Simulation summary

formula & system & theory & remark & increase in Gibbs energy at 25 °C across the pair of points setting the barrier in ωB97M-V [kJ/mol] \\
\hline
the aqueous cleavage of the Si-Ge bond of Si(OH)2F-GeH3 (a cluster model of SiGe) by HF2⁻ & 3 further explicit waters, etchant at 1 mol/L, associative path & B3LYP-D4/C-PCM & this method missed its lab check; ωB97M-V's barriers for Ge and SiGe are far above those from measured etch rates & 61.7 \\
aqueous Ti-O scission with HCl as the etching species (Ti(OH)F2-OTi(OH)3 cluster for TiO2) & 3 extra explicit H2O, [preassociated etchant] = 1 M, via initial coordination of the entering group to the metal & B3LYP-D4/C-PCM & this method missed its lab check; the vibrations don't confirm a saddle; the metal has fewer neighbors than in many solids, so may react far more easily than its film; the metal may hold too few waters; ωB97M-V's barriers on metals are below measured ones; forms with a further bridge, which can be much lower, were left out & 36.5 \\
Sc-N bond breaking by H2O in the water-solvated ScF2(H2O)-NHSc(OH)2(H2O) cluster model of ScN & +3 explicit H2O, pure H2O, hydrolysis & B3LYP-D4/C-PCM & this method missed its lab check; the metal has fewer neighbors than in many solids, so may react far more easily than its film; the metal may hold too few waters; ωB97M-V's barriers on metals are below measured ones; forms with a further bridge, which can be much lower, were left out & 49.1 \\
aqueous-phase oxidation of Ge(OH)F2-SiH3 (a cluster representing SiGe) at the Ge-Si bond by the HO2⁻ ion & 3 extra explicit H2O, [etchant] = 1 M, multistep oxidation pathway & B3LYP-D4/C-PCM & this method missed its lab check; ωB97M-V's barriers for Ge and SiGe are far above those from measured etch rates & 66.2 \\